formula & theory & shortest bond from adsorbate O to surface Ir [Å] & shortest bond from adsorbate C to surface Ir [Å] & O-C bond length within the adsorbate [Å] & longest C-C bond length within the adsorbate [Å] \\
\hline
cyclo[CH(O)CHCH₂CH₂CHCH]* on Ir(211) & rev-vdW-DF2 & 2.00 & 2.10 & 1.42 & 1.54 \\